Q: What does HSE06 ΔSCF on r2SCAN+rVV10 geometries give for a C atom (in C6H18HfN3; bonded to 3 H and N; one of 6 alike) of the adsorbed product of the step O-H* + Hf(NMe2)4 → O-Hf(NMe2)3* + HNMe2 on GaAs(110) with one OH on each surface Ga atom and one H on each surface As atom (coverage 0.74 per nm²) (remark: its lab check passed, but had no case like this; the surface is metastable, as it has a lower form; the product may have lower forms)?
A: The C 1s core ionization energy (relative to the vacuum level of the surface with no adsorbate, calibrated using one experimental peak) is 290.13 eV.

Q: What does r2SCAN meta-GGA give for a Zn atom (bonded to 4 O; 3.91 Å from the defect) at an O vacancy holding one H (charge -1; as H on metal; the missing O was bonded to 1 In, 1 Ga and 2 Zn; nearest metals Zn at 1.8 Å, In at 2.0 Å, Ga at 2.2 Å, Zn at 2.3 Å and In at 3.4 Å) in amorphous InGaZnO4 quenched at 270 K/ps (remark: such values missed their lab check; a learned potential made the glass; it may ionize in a larger cell; metals trap two of the electrons, and in HSE06 such forms are almost never as stable as charge +1; includes a lasting rearrangement of the glass)?
A: The C_Q(⁶⁷Zn) is 14.8 MHz and the asymmetry parameter η of the electric field gradient tensor is 0.59.

Q: What does transition-state theory on r2SCAN+rVV10 give for the reaction O-H* + Zr(NMe2)4 → O-Zr(NMe2)3* + HNMe2 (Zr(NMe2)4 = tetrakis(dimethylamido)zirconium) at a full inhibitor layer of (dimethylamino)trimethylsilane (bound by SiMe3(NMe2) + H* → SiC3H9* + C2H7N; 3.0 per nm²), less one molecule per cell, on hydroxylated monoclinic ZrO2(-111), with 4.5 bridging OH per nm² (1.33 nm² cell, gas at 10 Pa) (remark: not checked against measurements; with estimated vibrations)?
A: The Arrhenius activation energy of the gaseous product's desorption step, 250 °C is 0.63 eV, the log10 of the prefactor of desorption of the gaseous product in s⁻¹ at 250 °C is 18.9 and the log10 of the desorption rate constant of the gaseous product in s⁻¹ at 250 °C is 12.8.

Task: estimate the r2SCAN meta-GGA result for a tantalum interstitial defect (Ta(i)) in monoclinic hafnium(IV) oxide (net spin 1 μB at charge +2 and 0 μB at charge +1) (remark: the host also self-traps holes; from an extrapolated curve; such barriers missed their lab check, and real ones can be far lower).
Answer: classical thermal barrier for hole capture from the 1D configuration-coordinate model, starting charge state +1 2.35 eV

Task: estimate the ωB97X-D3(BJ) result for the reactant complex of the gas-phase addition WOF4 + NH3 → W(NH2)(OH)F4 (singlet).
Answer: H–N separation for the bond that undergoes scission in the reaction 1.02 angstrom, Mayer bond order of the reaction's scissile H–N bond 0.96, separation of the tungsten and nitrogen atoms between which the reaction forms a bond 2.25 angstrom, W–N Mayer BO (bond made in the reaction) 0.52, separation of the hydrogen and oxygen atoms between which the reaction forms a bond 2.85 angstrom and H–O Mayer BO (bond made in the reaction) 0.00

Task: estimate the r2SCAN+rVV10 result for initially bare Si(100), with buckled dimers (p(2×2)), after adsorbing 3.4 HCl per nm² (1.18 nm² cell) (remark: from a provisional projection).
Answer: mean ICOHP per Cl-Si bond, added Cl with 1 Si neighbors -7.06 eV and average Cl–Si ICOBI of added Cl atoms coordinated to 1 Si 0.89

Task: estimate the HSE06 on r2SCAN+rVV10 geometries result for Hf0.5Zr0.5O2 (polar orthorhombic Pca2₁) doped with Ga on 6.25% of the cation sublattice and charge-balanced by vacancies on 1.56% of O sites (clamped to the polar phase's (001) plane at -3% biaxial strain, in its own lowest orientation, one quasi-random Hf15Zr15Ga2O63 cell) (remark: not checked against measurements).
Answer: energy relative to the polar orthorhombic Pca2_1 film -62.7 meV per formula unit

Q: What does rev-vdW-DF2//r2SCAN+rVV10 give for the reaction O-H* + Zr(NEtMe)4 → O-Zr(NEtMe)3* + HNEtMe (first ligand exchange) on hydroxylated alpha-Al2O3 (0001) surface with 15.3 bridging OH groups per square nanometre (1.37 nm² cell) (remark: not checked against measurements)?
A: The adsorption energy prior to reaction, negative for binding is -1.13 eV, the ΔE_rxn from the separated reactants to the separated products, at the most favourable site found is -1.95 eV and the energy of the adsorbed products relative to the separated reactants, before desorption is -0.73 eV.